We ran rev-vdW-DF2 on MoWSe₂Te₂ (space group C2/m) (remark: doubtful) and found that its electron effective mass is 0.56 m_e. We ran vdW-DF-C09 on HfP₂O₆Cl₂ (space group P3̄m1) (remark: doubtful: it relaxed to a cell whose proportions differ from the given one's by over 8%) and found that its electron effective mass is 0.93 m_e. When monoclinic GaTe is calculated with r2SCAN+D3(BJ), the electron effective mass is 0.24 m_e. We ran BLYP on AlGaSb₂ (space group I4̄2d) and found that its electron effective mass is 0.04 m_e. We ran r2SCAN on Fe4As3PSe4 (space group P1) and found that its electron effective mass is 2.21 m_e. We ran HSE06+D3 on a 2D sheet of ZrHf₂S₂Se₄ (space group C2/m) (2 ML) (remark: doubtful) and found that its electron effective mass is 0.38 m_e. When a 2D sheet of Ge₂SSe (space group Pmc2₁) (2 ML) is calculated with LDA (remark: doubtful), the electron effective mass is 1.76 m_e. When Cd4ZnSeTe4 (space group I-4m2) is calculated with r2SCAN+SOC, the electron effective mass is 0.09 m_e.